Simulation summary

| Compound | Symmetry | Case | Functional | Remark | Axial ⁹¹Zr hyperfine coupling b (A∥ = a + 2b) [MHz] |
|---|---|---|---|---|---|
| monoclinic ZrO2 | P21/c | complex of a chlorine substitutional on oxygen and a silicon substitutional on zirconium, charge 0, spin 1/2, on the O site with 3 Zr at a mean 2.09 Å, about C1 symmetry, nucleus: Zr with 6 O at 2.11 to 2.30 Å and 1 Cl at 2.54 Å, with the most spin | DFT-HSE06 | hardly checked against measurements for such a metal; this charge is never the stable one; the orbital term is left out, and may be large; the isotropic part lacks core polarization | -11.0 |